compound  space group  case  theory  remark  formation energy per atom [eV per atom]  experimental value
ThPt₂  Fd3̄m  -  DFT (r2SCAN)  -  -1.06  -
TaWCO  P3m1  -  DFT (PBE)  -  -0.50  -
MoAl5  P6322  -  DFT (PBE)  -  -0.24  -
SrCaHf₂O₆  P4/mmm  -  PBE+rVV10L  doubtful: it includes the strain energy of another functional's geometry  -3.39  -
WMo₃Se₁₂  -  two-dimensional (2D) nanosheet  DFT (PBE)  doubtful: it includes the strain energy of another functional's geometry  -0.02  -
Ga5PAs2Sb2  R3m  -  PET-OMAD-S (machine-learned potential)  -  -0.21  -
GeSnSSe  R3m  -  DFT (PBEsol)  -  -0.35  -
spinel cadmium gallium oxide  -  -  SevenNet-0+D3(BJ) (machine-learned potential)  -  -1.73  formation enthalpy -1355 kJ/mol (298 K)
Al5InAs6  Cm  -  DFT (PBEsol)  -  -0.39  -
MgCdSn₂O₆  R3  -  DFT (r2SCAN)  doubtful: it includes the strain energy of another functional's geometry  -2.03  -
La₅YO₉  P3m1  -  MACE-MPA-0 (machine-learned potential)  -  -3.59  -
KYTi2O6  P4/mmm  -  WC  doubtful: it includes the strain energy of another functional's geometry  -3.19  -